When the B_C defect in zirconium sulfocarbide MAX phase (P6₃/mmc, #194) (1 of 8 replaced) is calculated with MACE-MPA-0 (machine-learned potential), the ΔE_sub is 0.3 eV. When In₂PSb (P3m1, #156) is calculated with DFT-PBE, the a is 4.441 Å and the lattice parameter c is 7.330 Å. We ran DFT-PBEsol on the (001) surface plane of α-cristobalite silicon(IV) oxide (10.6 Å thin film) and found that its specific surface energy is 2.0 J/m2. In the lab, SiO2 (phase not stated) shows a mean surface energy of 0.307 J/m² (silica). We ran HSEsol on F substituting for O (site 1 of 2) in Pb2TiRuO6 (I4/m) (16.7% F) and found that its net spin magnetisation per cell is 1 μB and its largest on-site spin moment is 0.599 μB. When niobium(IV) diphosphate (Pa3̄, #205) is calculated with DFT-PBE (remark: doubtful), the density of states within about 0.4 eV of the Fermi energy is 0.429 states/eV per atom. When a (112̄0) slab of Y₂CSe (roughly 7 angstroms thick, using the ordered phase's crystallographic axes) is calculated with DFT-PBE, the calculated energy gap is 0.8 eV. When the (100) surface of Sc4AlN5 (C2/m) (4.5 Å film) is calculated with PET-OMAD-S (machine-learned potential), the specific surface energy is 3.5 J/m2. We ran RPBE on RbBa3 (P63/mmc) and found that its V/N is 63 Å³/atom. We ran PBE+D3 on the (11-20) surface of Al2AsSb (P3m1) (10.4 Å film) and found that its electron affinity χ is 4.0 eV. We ran DFT-r2SCAN on the V_Zr (q = 0) defect (next to 2 C and 4 N) in Zr₂CN (P4/mmm, #123) (32-atom cell, chemical potentials of the pure elements) and found that its E_f is 4.9 eV. When a neutral O vacancy (next to 3 Sn) in Zn2Sn3O8 (P63mc) (26-atom cell) is calculated with HSE06@PBE, the calculated maximum bandgap in the neighbourhood of the Fermi energy is 1.653 eV and the calculated HOMO-LUMO energy gap ΔEHL is 1.653 eV. When the (0001) surface plane of Ir₃Pt (P6₃/mmc, #194) (9.0 Å thin film) is calculated with DFT (LDA) (remark: doubtful), the density of states within about 0.2 eV of the Fermi energy is 1.632 states/eV per atom. When Mg₄ZnO₅ (Immm, #71) is calculated with HSE06@PBE, the calculated energy gap is 5.2 eV. We ran DFT-PBE on the (100) surface plane of CoNiSi₂ (Pmn2₁, #31) (9.5 Å thin film) and found that its ⟨dNN⟩ is 2.248 Å, its film thickness (nucleus to nucleus) is 7.757 Å and its shortest interatomic distance d_min is 2.199 Å. We ran PET-OMat-S (machine-learned potential) on WRuAl (P6̄2m, #189) and found that its B0 is 205 GPa. We ran revPBE on the (112̄0) surface plane of SrLaGe₄ (P6/mmm, #191) (4.4 Å thin film) (remark: doubtful: it includes the strain energy of another functional's geometry) and found that its specific surface energy is 0.5 J/m2.